The reaction Al-O + H2O → Al-OH + H-O of one molecule with one Al-O bond in glassy LaAlO3 (at one 1.73 Å bond picked as typical, with the attacked Al bonded to 4 O, and the leaving O to 2 Al and 2 La at angles of 84°, 118° and 131° to the bond, at the transition state) was studied in r2SCAN+rVV10 (remark: a learned potential made the glass; other bonds change too; the attacked bond doesn't fully break), where its partial-Hessian imaginary frequency (remaining host atoms fixed) equals 205 1/cm, its d(Al–O) between the attacked and leaving atoms equals 1.86 angstrom, its Al–O_mol distance at the attacked Al equals 2.02 angstrom, its distance between the O of the molecule and the transferred H equals 2.27 angstrom and its distance between the leaving O and the transferred H equals 0.97 angstrom.
The reaction Si-CH3 + HBr → Si-Br + CH4 of one molecule with one Si-CH3 bond in organosilicate glass (SiCOH) with one methyl group to each Si (modelled as Si22C22O33H66) (at one 1.85 Å bond picked for a low transition state, with the attacked Si bonded to 2 O and 2 C, and the leaving C to 3 H and 1 Si at angles of 111°, 111° and 113° to the bond, at the transition state) was studied in r2SCAN+rVV10 (remark: the glass is a bond-switching model), where its partial-Hessian imaginary frequency (remaining host atoms fixed) equals 127 1/cm, its d(Si–C) between the attacked and leaving atoms equals 2.31 angstrom, its Si–Br_mol distance at the attacked Si equals 3.01 angstrom, its distance between the Br of the molecule and the transferred H equals 2.14 angstrom and its distance between the leaving C and the transferred H equals 1.17 angstrom.
The reaction Ti-O + H2S → Ti-SH + H-O of one molecule with one Ti-O bond in glassy TiO2 (transition state for attack at the Ti of one TiO6 unit, on a typical 2.17 Å bond whose leaving O is shared by 3 Ti at 102° and 112° to it) was studied in r2SCAN+rVV10 (remark: a learned potential made the glass; other bonds change too; the attacked bond doesn't fully break), where its partial-Hessian imaginary frequency (remaining host atoms fixed) equals 564 1/cm, its d(Ti–O) between the attacked and leaving atoms equals 2.84 angstrom, its Ti–S_mol distance at the attacked Ti equals 2.89 angstrom, its distance between the S of the molecule and the transferred H equals 1.51 angstrom and its distance between the leaving O and the transferred H equals 1.32 angstrom.
Within r2SCAN+rVV10, the reaction In-O + NH3 → In-NH2 + H-O of one molecule with one In-O bond in glassy In2O3 (at one 2.21 Å bond picked for a low transition state, with the attacked In bonded to 5 O, and the leaving O to 4 In at angles of 86°, 94° and 146° to the bond, at the transition state) (remark: a learned potential made the glass; other bonds change too) is found to have a partial-Hessian imaginary frequency (remaining host atoms fixed) of 241 1/cm, a d(In–O) between the attacked and leaving atoms of 3.11 angstrom, an In–N_mol distance at the attacked In of 2.19 angstrom, a distance between the N of the molecule and the transferred H of 1.84 angstrom and a distance between the leaving O and the transferred H of 0.98 angstrom.
Within r2SCAN+rVV10, the reaction Hf-O + CH3OH → Hf-OCH3 + H-O of one molecule with one Hf-O bond in glassy HfSiO4 (transition state for attack at the Hf of one HfO6 unit, on a typical 2.02 Å bond whose leaving O is shared by 3 Hf at 113° and 147° to it) (remark: a learned potential made the glass; other bonds change too; the attacked bond doesn't fully break) is found to have a partial-Hessian imaginary frequency (remaining host atoms fixed) of 533 1/cm, a d(Hf–O) between the attacked and leaving atoms of 2.31 angstrom, a Hf–O_mol distance at the attacked Hf of 2.11 angstrom, a distance between the O of the molecule and the transferred H of 1.26 angstrom and a distance between the leaving O and the transferred H of 1.15 angstrom.
The reaction Si-Si + HCl → Si-Cl + H-Si of one molecule with one Si-Si bond in amorphous SiO_x (x = 1.5) in a supercell of composition Si44O66 (at one 2.38 Å bond picked for a low transition state, with the attacked Si bonded to 3 O and 1 Si, and the leaving Si to 2 O and 2 Si at angles of 108°, 108° and 115° to the bond, at the transition state) was studied in r2SCAN+rVV10 (remark: the glass is a bond-switching model; other bonds change too; the highest of 2 saddles), where its partial-Hessian imaginary frequency (remaining host atoms fixed) equals 613 1/cm, its Si–Si distance between the attacked center and the leaving atom equals 2.71 angstrom, its Si–Cl_mol distance at the attacked Si equals 3.31 angstrom, its distance between the Cl of the molecule and the transferred H equals 1.83 angstrom and its distance between the leaving Si and the transferred H equals 1.77 angstrom.
The reaction Ge-S + HBr → Ge-Br + H-S of one molecule with one Ge-S bond in glassy GeS2 (transition state for one 2.35 Å Ge–S bond chosen for a low TS energy, attacked Ge bonded to 2 S, leaving S bonded to 2 Ge with a bond angle of 83°) was studied in r2SCAN+rVV10 (remark: a learned potential made the glass), where its partial-Hessian imaginary frequency (remaining host atoms fixed) equals 86 1/cm, its d(Ge–S) between the attacked and leaving atoms equals 2.39 angstrom, its Ge–Br_mol distance at the attacked Ge equals 2.88 angstrom, its distance between the Br of the molecule and the transferred H equals 1.45 angstrom and its distance between the leaving S and the transferred H equals 2.43 angstrom.
The reaction P=O + HCl → P(Cl)-OH of one molecule with one P=O bond in borophosphosilicate glass with three B and two P to 14 Si (modelled as Si28B6P4O75) (at one 1.45 Å bond picked for a low transition state, with the attacked P bonded to 4 O, and the double bond's O to 1 P, at the transition state) was studied in r2SCAN+rVV10 (remark: the glass is a bond-switching model; the highest of 2 saddles), where its partial-Hessian imaginary frequency (remaining host atoms fixed) equals 35 1/cm, its distance between the attacked P and the O of the double bond equals 1.56 angstrom, its P–Cl_mol distance at the attacked P equals 2.62 angstrom, its distance between the Cl of the molecule and the transferred H equals 3.84 angstrom and its double-bond O···transferred H distance equals 0.98 angstrom.